Computed values

Within DFT (r2SCAN), an O atom (bonded to 1 In and 3 Zn at 1.93 to 2.22 Å) in low-density a-InGaZnO4 model with ρ = 5.53 g·cm⁻³ (pristine, quenched model 7) (remark: such values missed their lab check; a learned potential made the glass) is found to have an oxygen-17 quadrupolar coupling C_Q of 1.62 MHz and an EFG asymmetry parameter η of 0.55. Within r²SCAN+rVV10, the oxygen dangling bond (two aluminum neighbors) with added hydrogen close to the interface of amorphous Al2O3 on single-layer MoS2 (0.9 Å into the a-Al2O3 from interface 2) (remark: one site in one model; shallow levels aren't counted; a lower structure may be missing) is found to have a q (stable for all E_F in the 1L-MoS2 gap) of 0.00 e. Within RPBE-D3//r²SCAN+rVV10, SiHCl3 adsorbed on Ge(100)-(2×1), with one Cl on each dimer atom (coverage 0.78 per nm², intact) (remark: not checked against measurements) is found to have an adsorption energy, defined as E(adsorbate/surface) − E(surface) − E(free adsorbate) of -0.25 eV. the reaction AlH3(N(CH3)3)* → AlH3* + N(CH3)3* on Al-terminated θ-CuAl2(001) precovered with 21.9 Cu per nm² (periodic surface cell of 1.46 square nanometres) was studied in RPBE//rev-vdW-DF2 (remark: the layer has a lower arrangement that the search missed; the barrier may be far too high, as the path may not begin at the reactant's lowest pose; the surface itself rearranges; counts from the reactant's rearranged layer; the top may be too high, as its layer is in a higher form than the reactant's; the layer is metastable), where its TS energy vs. gas-phase reactant equals 0.12 eV and its TS energy shift, covered minus clean surface, gas-referenced equals 0.43 eV. A nitrogen-on-oxygen substitution in monoclinic HfO2 (3-fold O site, q = -1) was studied in DFT (r2SCAN), where its N displacement from the ideal lattice site equals 0.04 Å. Within dielectric-dependent r²SCAN hybrid on r²SCAN geometries, the undissociated screw dislocation in Si (space group Fd-3m, cubic) (Burgers vector 1/2⟨110⟩, line along ⟨110⟩, core structure: glide set, reconstructed with a double period, dipole array with cores 19 Å apart) (remark: not checked against measurements) is found to have a dislocation energy per unit length, including core and elastic contributions of 0.952 eV/Å. The etch step (*O)3Sn(OH) + HF(g) → (*O)3SnF + H2O(g) (HF replacing OH; Sn in place of the reacting Si atom) on (101)-oriented α-cristobalite SiO2 with 4.9 single surface silanol groups per square nanometer (lateral cell size: 1.63 nm²) was studied in r²SCAN+rVV10 (remark: the saddle covers only a later part of the step), where its Sn-F distance at the transition state (a bond that the reaction forms) equals 1.92 Å, its O-H distance at the transition state (a bond that the reaction forms) equals 0.97 Å, its scissile F–H bond length in the transition structure equals 1.87 Å and its scissile Sn–O bond length in the transition structure equals 3.26 Å. Within r²SCAN+rVV10 on r²SCAN geometries, one impact of a neutral 8 eV He atom on bare W(100) (incident along the normal, on a line that passes 1.87 Å from W at the top and 1.94 Å from W at the top, slab at 0 K, at the moment of the greatest force on the projectile) (remark: not checked against measurements; one trajectory, not a mean) is found to have a potential energy relative to the slab at rest and the projectile at infinity of 7.50 eV. The reaction Si-OH + HF → Si-F + H2O of one molecule with one Si-OH bond in a-SiO2 (1 OH per 6 Si, Si36O75H6 supercell) (search over bonds of this kind, lowest result) was studied in r²SCAN+rVV10 (remark: this method missed its lab check on reaction energies; the glass is a bond-switching model), where its reaction energy (relative to the gas-phase molecule and pristine glass, by-product in the gas phase, negative if exothermic) equals -0.38 eV. Within DFT (r2SCAN), (111) cleavage through a layer of interstitial H in Al (space group Fm-3m, cubic) (H in the uncleaved crystal, H areal density 3.63 nm⁻², i.e. 1 per 4 primitive 2D cells, uncharged cell, interlayer spacing 2.30 Å at the cut) is found to have a H Bader charge of -1.22 e, a d_min(H-Al) of 1.828 Å and a dilation normal to the plane of the sheet of 0.05 Å. initially bare monoclinic ZrO2(-111), after replacing 5.3 O per nm² by 2 F each (1.33 nm² cell) was studied in r²SCAN+rVV10 (remark: from a provisional projection), where its mean ICOHP per F–Zr bond, added F with 2 Zr neighbours equals -3.52 eV and its ⟨ICOBI⟩(F–Zr), added F, CN_Zr = 2 equals 0.39. Within CCSD(T)//PBE0-D3(BJ), the gas-phase reaction AlMe2Br → AlMe2 + Br (remark: not checked against measurements) is found to have a BDE at 298 K of 444.1 kJ/mol. Within HSE06 ΔSCF on r²SCAN+rVV10 geometries, an Al atom (bonded to O and 2 C, and to N of the surface) of intact adsorbed AlMe2(OiPr) on amorphous Si3N4 slab terminated by NH2 (4.3 nm⁻²) and NH (4.3 nm⁻²) (0.86 nm⁻² coverage) (remark: not checked against measurements; one small patch, and a learned potential made the glass; the surface is metastable, as it has a lower form) is found to have a relative Al 2p3/2 binding energy (zero at Al bonded to O and 2 C in gas-phase Me2AlOiPr) of -2.66 eV. Within ωB97M-V/SMD//B3LYP-D4 with 12 explicit outer waters, the aqueous half-reaction [CeCl(H2O)7]³⁺ + e⁻ ⇌ [CeCl(H2O)7]²⁺ (remark: the method's mean absolute error on like measurements is 0.19 V) is found to have a standard reduction potential E° versus the standard hydrogen electrode of 2.04 V. Sn at the coincidence interface of Mo(110) with β-Si3N4(0001) (substituting for Mo 1.1 Å from the interface plane, one solute atom per 1.05 nm², matched at 15:2 surface cells, rotated by 19.5°, Si3N4 strained by 3.6% and 1.5%) was studied in DFT (r2SCAN) (remark: not checked against measurements; an idealized interface, with no sites tried inside the Si3N4), where its energy change on moving the solute from a substitutional site in bulk Mo to the segregation site equals -0.22 eV. HCHO* → CH2* + O* on Ru(0001) was studied in optB88-vdW//rev-vdW-DF2 (remark: not checked against measurements), where its reaction energy at infinite separation of the adsorbed species equals -1.08 eV. Within transition-state theory on HSE06-D3(BJ)//r²SCAN+rVV10, the reaction SiHCl3(g) → SiHCl2* + Cl* (dissociative adsorption) at the two atoms of one dimer (bare Si and bare Si) on Si0.5Ge0.5(001)-(2×1):H, with the reaction site excluded from the H coverage (2.46 nm² simulation cell) (remark: r2SCAN+rVV10 missed its lab check on barriers; one random arrangement of the alloy) is found to have a log10 of the surface reaction rate constant in s⁻¹, starting from the adsorbed state, at 800 °C of 10.7 and a log10 of the surface reaction rate constant in s⁻¹, starting from the adsorbed state, at 1000 °C of 10.8. Within B2GP-PLYP-D3(BJ)//ωB97X-D3(BJ), the gas-phase dissociative electron attachment e⁻ + As(vinyl)2 → As(vinyl) + C2H3⁻ (remark: not checked against measurements) is found to have a 0 K thermochemical threshold energy of 2.45 eV. Within PBEsol at r²SCAN's lattice, an arsenic–carbon defect pair (As_Si–C_Si) in 4H-SiC (space group P63mc, hexagonal) (4H, q = +1, C1 defect symmetry) (remark: the defect has a further local mode, which wasn't calculated) is found to have a mean C–C distance (defect C to 4 neighbours) of 1.655 Å. An O atom (bonded to C and Ga; one of 6 alike) of gaseous tris(acetylacetonato)gallium (Ga(acac)3) (isolated gas-phase molecule) was studied in RPBE ΔSCF on r²SCAN+rVV10 geometries (remark: its lab check passed, but lacked some of these elements), where its O 1s core ionization energy (vacuum-level reference, calibrated using one measured peak) equals 536.67 eV and its XPS chemical shift of O 1s vs. O bonded to 2 H in H2O(g) equals -3.23 eV. Ruddlesden-Popper-type Sr5Ti4O13 ((001) film at -2% biaxial strain, space group Ccce, the ideal Ruddlesden-Popper cell's axes a ≤ b, single domain at 0 K and fixed strain) was studied in DFT (PBEsol) (remark: the same calculation in r2SCAN+rVV10 missed its lab check), where its mean zero-frequency dielectric permittivity ε(0) equals 98.4, its out-of-plane ε(0) equals 79.3, its static κ along the a axis equals 108, its ε_b(0) equals 108 and its static permittivity parallel to the c axis equals 79.3. Within harmonic transition-state theory on r²SCAN+rVV10//rev-vdW-DF2, the reaction C2H2* → 2 CH* on Rh(111) precovered with 4.0 C per nm² (1.01 nm² cell) (remark: the same calculation in rev-vdW-DF2 missed its lab check on clean surfaces' barriers; the barrier may be far too high, as the top wasn't joined to the reactant; any barrier to entering the layer is left out; no saddle, as the path falls straight to the products; the slab's lower magnetic state isn't used) is found to have a log10(reaction probability per collision from the gas) at 300 °C, site blocking by the layer ignored of 0.0. Within LAK on r²SCAN geometries, a Ga atom (neighbours O at 1.94, 1.96, 2.00, 2.03, 2.07 and 2.12 Å; nearest metal Zn at 2.99 Å; 3.47 Å from the defect) at interstitial H (charge 0; as H on metal; nearest metals Zn at 1.7 Å, Zn at 2.6 Å, Ga at 2.9 Å, Ga at 3.2 Å and Zn at 3.3 Å) in amorphous InGaZnO_x (In/Ga/Zn molar ratio 1/2/1) (remark: a learned potential made the glass; the structure isn't a minimum in HSE06; the isotropic part lacks core polarization; this form is never the stable one in HSE06) is found to have a ⁶⁹Ga isotropic hyperfine coupling constant of -37.4 MHz, a smallest-magnitude ⁶⁹Ga A-tensor principal value of -35.5 MHz, an intermediate-magnitude principal component of the gallium-69 hyperfine interaction of -38.3 MHz and a ⁶⁹Ga hyperfine tensor eigenvalue of greatest magnitude of -38.5 MHz. An interstitial chlorine atom in TiSi2 (space group Fddd, orthorhombic) (Cl on the Si site with the host atom pushed off it, p(HCl) = p(H2) = 1 bar, assuming no compound formation) was studied in r²SCAN+rVV10 on rescaled r²SCAN geometries (remark: not checked against measurements), where its base-10 logarithm of the solid solubility of chlorine at 100 °C in atoms per matrix atom equals -62.3, its base-10 logarithm of the solid solubility of chlorine at 400 °C in atoms per matrix atom equals -36.8 and its base-10 logarithm of the solid solubility of chlorine at 800 °C in atoms per matrix atom equals -24.9.